Computed values

## Cu2InAlO4 (space group P-3m1)
HSE06 results
calculated band gap: 2.03 eV